Computed values

DFT-HSE06 run on rocksalt mercuric selenide, under an applied pressure of 6 GPa finished: theoretical bandgap energy = 0.0 eV; vs measured: HgSe (F-43m) at ambient pressure: band gap 0.0 eV (zero-gap material)